crystal; space group; functional; net spin moment [Bohr magnetons per atom]
TlCuZrS3; No. 63; r²SCAN+rVV10; 0.0
Zn8Ge8Sb15S; No. 5; HSEsol; 0.0